DFT results

Task: estimate the r²SCAN result for the H-H pair (H_i–H_i) in monoclinic HfO2 (charge 0, C1 symmetry, atom: one of the defect's two H, with 1 H and 1 Hf as neighbours).
Answer: H-H-Hf angle 75 °